| Crystal | Case | Method | Remark | Result |
|---|---|---|---|---|
| non-crystalline Al₂O₃ with 7.2 surface OH groups per square nanometer | reaction O-H* + RuCpEt(CO)2 → O-RuEt(CO)2* + CpH (RuCpEt(CO)2 = dicarbonyl(cyclopentadienyl)(ethyl)ruthenium), 1.11 nm² cell | r2SCAN+rVV10 | one patch of a glass that a learned potential made; the slab has a lower form | newly formed Ru-O bond length in the product 2.12 Å |
| non-crystalline SiO₂ with 4.1 surface OH per nm² | reaction O-H* + O-Ru(C5H5)* → (O)2Ru* + CpH (later ligand exchange; following O-H* + RuCp2 → O-Ru(C5H5)* + CpH; the grafted Ru is bonded to one O and one OH of the surface), 1.45 nm² cell | r2SCAN+rVV10 | may be largely strain; one patch of a glass that a learned potential made | new Ru-O bond length in the product 1.95 Å |
| non-crystalline Ta₂O₅ with 4.7 surface OH groups per square nanometer | reaction O-H* + Ru(acac)2(CO)2 → O-Ru(acac)(CO)2* + Hacac (Ru(acac)2(CO)2 = bis(acetylacetonato)dicarbonylruthenium), 1.27 nm² cell | r2SCAN+rVV10 | one patch of a glass that a learned potential made; the slab has a lower form | newly formed Ru-O bond length in the product 2.10 Å |
| beta-Si₃N₄ (0001) with 6.0 OH and 6.0 NH groups per nm² | reaction RuCpEt(CO)2 → Ru(C5H5)Et(CO)* + CO (RuCpEt(CO)2 = dicarbonyl(cyclopentadienyl)(ethyl)ruthenium), 1.50 nm² cell | r2SCAN+rVV10 | the slab has a lower form | newly formed Ru-O bond length in the product 2.20 Å |
| Cu₂O(100) slab with 5.6 bridge-bonded OH per nm² (native Cu oxide model) | reaction Ru(acac)2(CO)2 → Ru(acac)2(CO)* + CO (Ru(acac)2(CO)2 = bis(acetylacetonato)dicarbonylruthenium), 1.43 nm² cell | r2SCAN+rVV10 | - | newly formed Ru-O bond length in the product 2.13 Å |
| wurtzite-type CoO(0001) surface with a bridging OH coverage of 5.7 nm⁻² (model of the native oxide of Co) | reaction O-H* + Ru(EtCp)2 → O-Ru(EtCp)* + EtCpH (Ru(EtCp)2 = bis(ethylcyclopentadienyl)ruthenium), 1.40 nm² cell | r2SCAN+rVV10 | - | newly formed Ru-O bond length in the product 2.17 Å |
| amorphous HfO2 with 6.7 OH per nm² | reaction Ru(tmm)(CO)3 → Ru(tmm)(CO)2* + CO (Ru(tmm)(CO)3 = tricarbonyl(trimethylenemethane)ruthenium), 1.19 nm² cell | r2SCAN+rVV10 | one patch of a glass that a learned potential made | newly formed Ru-O bond length in the product 2.25 Å |
| non-crystalline TiO₂ with 4.1 surface OH groups per square nanometer | reaction O-H* + RuCpEt(CO)2 → O-RuEt(CO)2* + CpH (RuCpEt(CO)2 = dicarbonyl(cyclopentadienyl)(ethyl)ruthenium), 1.46 nm² cell | r2SCAN+rVV10 | one patch of a glass that a learned potential made | newly formed Ru-O bond length in the product 1.94 Å |